Q: What does RPBE//rev-vdW-DF2 give for *CF2O → *CF2 + *O over Ir(111) (remark: the reactant is unbound in this method, so this means little)?
A: The ETS − EIS, with the adsorbed reactant as initial state is 0.76 eV.

Q: What does rev-vdW-DF2 give for the reaction Ru(acac)3* → Ru(acac)2* + acac* on Ru(10-11) (acac: acetylacetonate) (remark: this method missed its lab check; close to its periodic image, so may depend on the cell's size)?
A: The ETS − EIS, with the adsorbed reactant as initial state is 0.50 eV.

Q: What does r2SCAN+rVV10//rev-vdW-DF2 give for the reaction C2H5* → C2H4* + H* on Si-terminated hexagonal MoSi2(10-11) (remark: the same calculation in rev-vdW-DF2 missed its lab check; the surface itself rearranges)?
A: The ETS − EIS, with the adsorbed reactant as initial state is 1.33 eV.

Task: estimate the RPBE//rev-vdW-DF2 result for H loss from cyclo[C(CCH3)CCHCHCH]* to the surface, giving cyclo[C(CCH2)CCHCHCH]* + H*, on Ni/Si-terminated NiSi(111).
Answer: ETS − EIS, with the adsorbed reactant as initial state 1.25 eV

Task: estimate the RPBE//rev-vdW-DF2 result for hydrogen loss from adsorbed CH2NH2 (CH2NH2* → CHNH2* + H*) on the Si/Ti-terminated C54-TiSi2(131) slab with bulk axes a < b < c.
Answer: ETS − EIS, with the adsorbed reactant as initial state 1.03 eV

Q: What does RPBE//rev-vdW-DF2 give for the reaction Co(iPr-dad)2* → Co(CH3CH(CH3)NCHCNCH(CH3)CH3)(iPr-dad)* + H* on Si-terminated CoSi2(111) (iPr-dad: 1,4-diisopropyl-1,4-diazabutadiene) (remark: the reactant is unbound in this method, so this means little)?
A: The ETS − EIS, with the adsorbed reactant as initial state is 0.95 eV.

Task: estimate the r2SCAN+rVV10//rev-vdW-DF2 result for the reaction Al(CH3)Br* → Al(CH3)* + Br* on Al-terminated γ-TiAl(110) (remark: the same calculation in rev-vdW-DF2 missed its lab check; the slab's lower magnetic state isn't used).
Answer: ETS − EIS, with the adsorbed reactant as initial state 0.11 eV

Task: estimate the r2SCAN+rVV10//rev-vdW-DF2 result for the surface reaction SiOC(CF3)(CHC(CF3)(O))(ads) → hfac(ads) + Si(ads) on Rh(211) (hfac: hexafluoroacetylacetonate) (remark: the same calculation in rev-vdW-DF2 missed its lab check; the barrier may be too low, as DFT didn't follow the whole path; the slab's lower magnetic state isn't used).
Answer: ETS − EIS, with the adsorbed reactant as initial state 1.19 eV

Task: estimate the rev-vdW-DF2 result for the reaction Al(MeCp)(CH3)* → Al(MeCp)* + CH3* on Al/Sc-terminated Al3Sc(111) (remark: this method missed its lab check).
Answer: ETS − EIS, with the adsorbed reactant as initial state 0.66 eV

Task: estimate the rev-vdW-DF2 result for *AlH2Cl → *AlHCl + *H over Mo(110) (remark: this method missed its lab check).
Answer: ETS − EIS, with the adsorbed reactant as initial state 0.02 eV and transition-state energy referenced to the vapour-phase reactant -3.07 eV

Q: What does optB88-vdW//rev-vdW-DF2 give for the reaction PH2* → PH* + H* on Al-terminated θ-CuAl2(001) (remark: the same calculation in rev-vdW-DF2 missed its lab check)?
A: The ETS − EIS, with the adsorbed reactant as initial state is 0.45 eV.

Task: estimate the r2SCAN+rVV10//rev-vdW-DF2 result for the transformation of surface-bound Ta(NH)Br5 into surface-bound Ta(HBr)NBr4 on the nitrogen-terminated (10-11) face of epsilon-TaN (remark: the same calculation in rev-vdW-DF2 missed its lab check; only an estimate, as no saddle converged).
Answer: ETS − EIS, with the adsorbed reactant as initial state 1.21 eV

Task: estimate the RPBE//rev-vdW-DF2 result for the reaction Ni(tmeda)(C2H5)Cl* → Ni(tmeda)Cl* + C2H5* on Al/Ni-terminated NiAl(110) (tmeda: tetramethylethylenediamine).
Answer: ETS − EIS, with the adsorbed reactant as initial state 1.17 eV

Task: estimate the rev-vdW-DF2 result for the reaction SiH3SiH2SiH2* → SiH2SiH2* + SiH3* on Si-terminated PtSi(011) (axes b < a < c) (remark: this method missed its lab check).
Answer: ETS − EIS, with the adsorbed reactant as initial state 0.52 eV

Q: What does rev-vdW-DF2 give for SiCl2OC(CH3)(CHC(CH3)(O))(a) → SiClOC(CH3)(CHC(CH3)(O))(a) + Cl(a) on CoSi (100) with Co/Si termination (remark: this method missed its lab check)?
A: The ETS − EIS, with the adsorbed reactant as initial state is 0.33 eV.

Q: What does rev-vdW-DF2 give for the elementary step cyclo[CH(O)CHCHCHCH]* → cyclo[CCHCH(O)CHCH]* + H* on the W(110) surface (remark: this method missed its lab check)?
A: The ETS − EIS, with the adsorbed reactant as initial state is 0.78 eV.

Task: estimate the RPBE//rev-vdW-DF2 result for the reaction Co(CO)2(NO)* → Co(CO)2* + NO* on Al/Co-terminated CoAl(110).
Answer: ETS − EIS, with the adsorbed reactant as initial state 0.99 eV

Task: estimate the rev-vdW-DF2 result for AlH3I* → AlH2I* + H* on the Al-terminated Al3Ta(110) surface (remark: this method missed its lab check).
Answer: ETS − EIS, with the adsorbed reactant as initial state 0.23 eV

Task: estimate the optB88-vdW//rev-vdW-DF2 result for SiHCH3* → SiCH3* + H* on the Si-terminated NbSi2(10-12) surface (remark: the same calculation in rev-vdW-DF2 missed its lab check).
Answer: ETS − EIS, with the adsorbed reactant as initial state 0.06 eV

Task: estimate the r2SCAN+rVV10//rev-vdW-DF2 result for the reaction Ni(acac)2* → Ni(CH3C(O)CHC(CH2)O)(acac)* + H* on Si-terminated NiSi2(111) (acac: acetylacetonate) (remark: the same calculation in rev-vdW-DF2 missed its lab check; a lower path, on which other bonds change too, may exist; the barrier may be too low, as DFT didn't follow the whole path).
Answer: ETS − EIS, with the adsorbed reactant as initial state 1.35 eV and transition-state energy referenced to the vapour-phase reactant -1.06 eV

Task: estimate the optB88-vdW//rev-vdW-DF2 result for *CH3NH2 → *CH2NH2 + *H over Ni(111) (remark: the same calculation in rev-vdW-DF2 missed its lab check).
Answer: ETS − EIS, with the adsorbed reactant as initial state 1.00 eV and transition-state energy referenced to the vapour-phase reactant -0.18 eV